DFT results

Crystal; Symmetry; System; Theory; Remark; Result
β-Ga2O3; -; K-for-Ga substitution, charge +2, spin 2, on the Ga site with 4 O at a mean 1.84 Å, about C1 symmetry, nucleus: Ga with 6 O at 1.87 to 2.10 Å, 5.03 Å from the atom with the most spin; HSE06; "a lower, rearranged state exists; the ground state is unsure"; "quadrupole coupling eQVzz/h of ⁶⁹Ga -25.0 MHz; field-gradient asymmetry η 0.80; net spin on the atom (in its Voronoi cell) -0.011 electrons; net s spin on the atom (in its PAW sphere) -0.006 electrons; net p spin on the atom (in its PAW sphere) -0.010 electrons"
interstitial O in non-crystalline Ga-Zn oxide of metal ratio Ga:Zn = 1:1; -; site that relaxes to a peroxide ion in charge state 0, with one O bonded to two Ga at 1.92 and 1.93 Å and the second O to two Zn at 2.04 and 2.13 Å; HSE06 (relaxed in HSE06); "a learned potential made the glass; not checked against measurements, and a related check on crystals missed; one site in one model; may include the glass's own relaxation; includes a lasting rearrangement of the glass; a lower form of another sort isn't counted"; effective correlation energy U -1.04 eV
shorted capacitor of tetragonal (P4mm) BaTiO3 (001) on SrO-ended SrRuO3(001) and under TiN(001); -; 17 cation planes thick, ending in TiO2, cubic perovskite SrRuO3 and rock-salt TiN strained to fit the film, abrupt single-domain model, polarized away from the top interface, reached by spontaneous reversal from the opposite polarity, at the interface that the polarization points toward; r2SCAN+rVV10; "not checked against measurements; the top electrode is strained by up to 6.1%"; "areal density of contacts from the film's Ti to the electrode's Sr 25.4 per nm²; shortest length of contacts from the film's Ti to the electrode's Sr 3.41 Å; mean length of contacts from the film's Ti to the electrode's Sr 3.41 Å; areal density of contacts from the film's Ba to the electrode's Sr 6.4 per nm²; shortest length of contacts from the film's Ba to the electrode's Sr 4.00 Å; mean length of contacts from the film's Ba to the electrode's Sr 4.00 Å"
α-cristobalite SiO2(101) with a single-silanol density of 4.9 nm⁻²; -; band of the antisymmetric deformation of CH3 bonded to Ga (4 modes per cell) at the reacting site after the step O-SiMe3* + GaMe3 → O-GaMe2* + SiMe4 (earlier: SiMe3(NMe2) binds at O-H and loses NMe2 as HNMe2), 1.6 nm² surface cell; rev-vdW-DF2; "such values missed their lab check in r2SCAN+rVV10; the product may have lower forms"; harmonic wavenumber (intensity-weighted mean) 1406 cm-1
CH2CHCH2 adsorbed on Si-terminated NiSi2(111) precovered with 5.2 CH3 per nm²; -; 1.15 nm² cell; RPBE//rev-vdW-DF2; the same calculation in rev-vdW-DF2 missed its lab check on clean surfaces; "formation energy (against CH4(g) and H2(g)) 3.77 eV; change in adsorption energy from the clean surface (positive if weaker) 0.61 eV"
β-Si3N4; -; O–vacancy defect pair (O_N–v_N), on N bonded to 3 Si at 1.73 Å on average and N bonded to 3 Si at 1.74 Å on average, magnetization 0 μB per cell at charge 0 and 1 μB per cell at charge -1, not the lowest-energy form at charge 0; HISS; such barriers missed their lab check, and real ones can be far lower; "Marcus capture barrier (electron capture at charge 0) 0.58 eV; Marcus capture barrier (hole capture at charge -1) 1.40 eV"
amorphous ternary oxide containing indium and gallium in a mole ratio of 1 to 5; -; O atom (neighbours Ga at 1.78 Å (which has 4 O), Ga at 1.78 Å (4 O)), quenched, defect-free, sample ID 6, 1 eV broadening applied, energy calibrant: measured ZnO peak; r2SCAN with half a core hole; "such values missed their lab check; a learned potential made the glass"; "onset of the O K-edge absorption (where the cross-section reaches 0.25 Mb) 531.85 eV; centroid of the O K-edge absorption (over 528 to 548 eV) 538.83 eV; peak energy of the O K-edge absorption (1st of 3 peaks) 534.4 eV; peak energy of the O K-edge absorption (2nd of 3 peaks) 536.3 eV; peak energy of the O K-edge absorption (3rd of 3 peaks) 538.2 eV"
OsAl; Pm-3m; dissolved In, rich limits set by the pure elements or spontaneous vacancies, ignoring other compounds; RPBE on r2SCAN geometries; "the same calculation in r2SCAN missed its lab check; this route is in doubt"; "equilibrium activation energy of diffusion by Os vacancies, from its most stable site (Os-rich) 3.89 eV; equilibrium activation energy of diffusion by Al vacancies, from its most stable site (Os-rich) 5.95 eV; equilibrium activation energy of diffusion by Os vacancies, from its most stable site (Al-rich) 3.17 eV; equilibrium activation energy of diffusion by Al vacancies, from its most stable site (Al-rich) 8.13 eV"
Si on C's site near the interface of nitrided SiO2 on the polar faces of 4H-SiC; -; 3.1 Å into the 4H-SiC from interface 2, the C face, (000-1), of 4H-SiC against nitrided SiO2, at a site bonded to 4 Si, Fermi level at the VBM of 4H-SiC, against Si and graphite; HISS; "one site in one model; not converged with the cell's size; a broken-symmetry spin state; not checked against measurements"; formation energy (charge +2) 2.47 eV
Rh; Fm-3m; Sb randomly substituted for Rh, 12.0 for every 100 atomic sites of the perfect crystal; PBEsol; -; "typical distance from Sb to the nearest Sb 3.08 Å; typical distance from Sb to the nearest Rh 2.62 Å; typical distance from Rh to the nearest Rh 2.64 Å"
a-InGaZnO4 at a low density of 4.75 g/cm³; -; "In atom (neighbours O at 2.06, 2.18 and 2.18 Å; nearest metal Ga at 2.97 Å; 3.76 Å from the defect) with the most spin in its sphere at an O vacancy holding one H (charge 0; as H on metal; the missing O was bonded to 1 In, 1 Ga and 1 Zn; nearest metals In at 2.1 Å, Zn at 2.1 Å, Ga at 3.0 Å, Ga at 3.5 Å and Zn at 3.7 Å)"; HSE06 on r2SCAN geometries; "a learned potential made the glass; this form is never the stable one in HSE06"; "net s spin on the atom (in its PAW sphere) 0.256 electrons; net p spin on the atom (in its PAW sphere) 0.101 electrons; net d spin on the atom (in its PAW sphere) 0.003 electrons"
activated complex of the insertion SiCl(CH3)3(g) + SiF2(g) → CH3Si(CH3)2SiClF2(g); -; singlet PES; ωB97X-D3(BJ); -; "magnitude of the imaginary frequency 249 cm-1; total Hirshfeld charge on the first reactant's atoms 0.10 e"